{"compound": "Pd5In2Cu", "space_group": "I4/mmm", "method": "HSE06", "formation energy [eV/atom]": -0.6}
{"compound": "CdAlBiSe", "space_group": "R3m", "method": "PBEsol", "formation energy [eV/atom]": -0.3}
{"compound": "VSeCl", "space_group": "C2/m", "method": "TM", "remark": "doubtful: it includes the strain energy of another functional's geometry", "formation energy [eV/atom]": -1.0}
{"compound": "Hg2Mg2Se3Te", "space_group": "P-4m2", "method": "HSE06", "formation energy [eV/atom]": -0.8}
{"compound": "ScAgS2", "space_group": "P-421m", "method": "PBEsol", "formation energy [eV/atom]": -1.2}
{"compound": "Ta2Si", "space_group": "I4/mcm", "method": "SevenNet-l3i5 (machine-learned potential)", "formation energy [eV/atom]": -0.6, "observed": "formation enthalpy -126.4 kJ/mol, or -0.4367 eV/atom (tetragonal)"}
{"compound": "CuAgCdSnS2Se2", "space_group": "P1", "method": "PBEsol", "formation energy [eV/atom]": -0.4}
{"compound": "WCuAl", "space_group": "Fmmm", "method": "SevenNet-0 (machine-learned potential)", "remark": "doubtful: it relaxed to a cell whose proportions differ from the given one's by over 8%", "formation energy [eV/atom]": 0.0}
{"compound": "Zr2Ti2C3", "space_group": "R-3m", "method": "r²SCAN", "formation energy [eV/atom]": -0.9}
{"compound": "Co4Hf3V", "space_group": "Im-3m", "method": "PET-OMat-S (machine-learned potential)", "formation energy [eV/atom]": -0.3}
{"compound": "HfTi3C2N2", "space_group": "I4/mmm", "method": "PBEsol", "formation energy [eV/atom]": -1.4}
{"compound": "SnGe5Pb2", "space_group": "R3m", "method": "PBEsol", "formation energy [eV/atom]": 0.2}
{"compound": "SrYZn2Si2", "space_group": "P-3m1", "method": "PBEsol", "formation energy [eV/atom]": -0.6}
{"compound": "Sn2HfSiO8", "space_group": "Cmmm", "method": "r²SCAN", "formation energy [eV/atom]": -2.6}
{"compound": "Cs2Hg3Pb2S8", "space_group": "P-1", "method": "r²SCAN+rVV10", "remark": "doubtful: it includes the strain energy of another functional's geometry", "formation energy [eV/atom]": -0.5}
{"compound": "RbTlSb2S4", "space_group": "C2", "method": "LDA", "remark": "doubtful: it includes the strain energy of another functional's geometry", "formation energy [eV/atom]": -0.5}
{"compound": "Nb2Pd3", "space_group": "Immm", "method": "MACE-MPA-0 (machine-learned potential)", "formation energy [eV/atom]": -0.4}
{"compound": "ZnZrN2", "space_group": "I-42d", "method": "PBEsol", "formation energy [eV/atom]": -0.9}
{"compound": "Mg4ZnCdO6", "space_group": "C2/m", "method": "vdW-DF2", "formation energy [eV/atom]": -2.5}
{"compound": "chalcopyrite-type CuPN2", "method": "RPA@r²SCAN", "formation energy [eV/atom]": -0.2}
{"compound": "ZrAu3", "space_group": "P6_3/mmc", "method": "AM05", "formation energy [eV/atom]": -0.4}
{"compound": "Rh5Pt", "space_group": "P4/mmm", "method": "PBEsol", "formation energy [eV/atom]": 0.0}
{"compound": "MgY2Ag", "space_group": "P4mm", "method": "PBEsol", "formation energy [eV/atom]": -0.1}
{"compound": "CaPdCuZn", "space_group": "R3m", "method": "HSE06", "formation energy [eV/atom]": -0.5}
{"compound": "TlGaO2Cl2", "space_group": "C2/c", "method": "r²SCAN+D4", "formation energy [eV/atom]": -1.3}
{"compound": "Y2PdGa", "space_group": "Amm2", "method": "OFR2", "formation energy [eV/atom]": -0.8}
{"compound": "ZrSnS3Te", "space_group": "P3m1", "method": "rVV10", "formation energy [eV/atom]": -0.9}
{"compound": "W2RhAg", "space_group": "I4/mmm", "method": "MACE-MPA-0 (machine-learned potential)", "formation energy [eV/atom]": 0.4}
{"compound": "Sc2Se2O6ClF", "space_group": "Pm", "method": "SevenNet-l3i5+D3(BJ) (machine-learned potential)", "formation energy [eV/atom]": -2.1}
{"compound": "MgScAu2", "space_group": "P4/mmm", "method": "SOGGA", "formation energy [eV/atom]": -0.7}
{"compound": "BeZnTeSe", "space_group": "Cc", "method": "SCAN", "remark": "doubtful: it includes the strain energy of another functional's geometry", "formation energy [eV/atom]": -0.6}
{"compound": "MgVPd2", "space_group": "P4/mmm", "method": "r²SCAN", "formation energy [eV/atom]": -0.4}